Computed values

Task: estimate the PBEsol result for a substitutional bismuth impurity at the tin site in Ag2MgSe4Sn (I-4) (1 out of 4).
Answer: substitution energy 1.08 eV

Task: estimate the r²SCAN+rVV10 result for Mn substituting for Co (site 1 of 3) in Co7B3 (P63mc) (1 in 28) (remark: doubtful: it includes the strain energy of another functional's geometry).
Answer: substitution energy -0.31 eV

Task: estimate the r²SCAN result for the (11-20) surface of SrMgPd2 (R-3m) (4.5 Å film).
Answer: work function 3.69 eV

Task: estimate the LDA result for a SiTi2(10-10) slab (P63/mmc) (thickness t = 3.8 Å) (remark: doubtful: it includes the strain energy of another functional's geometry).
Answer: surface energy 2.58 J/m2

Q: What does PBEsol give for a substitutional arsenic impurity at the nitrogen site (next to 2 Al, 3 In and 1 Sc) in AlIn2N4Sc (P2/m) (1 out of 16)?
A: The theoretical widest gap near the Fermi level is 0.550 eV and the theoretical gap between filled and empty levels is 0.550 eV.

Q: What does HSE06 give for a FeIn2Se4(101) slab (I-42m) (thickness t = 15.4 Å)?
A: The net magnetic moment is 0.57 μB/atom.

Task: estimate the r²SCAN+rVV10 result for an isolated sheet of S2Se2SnTe2W2.
Answer: density of states within about 0.4 eV of the Fermi level 0.304 states/eV per atom

Task: estimate the LDA result for a neutral H interstitial in Zr3NbC4 (Cmmm) (32-atom cell, from the pure elements) (remark: doubtful: it includes the strain energy of another functional's geometry).
Answer: formation energy 0.61 eV